Computed values

Within r2SCAN, Sn on Hf's site next to interstitial Li in monoclinic HfO2 (P21/c) (in its lowest form at each charge) (remark: not checked against measurements) is found to have a transition level above valence band (+1/-1) of 3.56 eV, a pressure coefficient of the transition level's height above the valence band (+1/-1) of 44 meV/GPa and a pressure coefficient of the transition level's depth below the conduction band (+1/-1) of -39 meV/GPa.